DFT results

DFT-PBEsol predicts that the solute Sn on the (100) surface of Cu (Fm-3m) (unreconstructed, with the step along [011], on the vicinal (9 -1 1) surface with terraces 11.4 Å wide, one Sn per 7.6 Å of step, with Sn as an adatom on the terrace) has a perpendicular distance d_⊥ above the bulk-terminated terrace of 1.85 Å and a minimum Sn-Cu distance of 2.59 Å. DFT-PBEsol gives tin as a solute on the (0001) face of Ru (P6₃/mmc) (unreconstructed vicinal (01-19) surface, close-packed A-type step (square microfacet), alternating A and B steps, average terrace width 10.5 Å, one Sn per 8.1 Å of step length, Sn adatom at an fcc hollow site on the terrace) a perpendicular distance d_⊥ above the bulk-terminated terrace of 2.17 Å and a minimum Sn-Ru distance of 2.69 Å.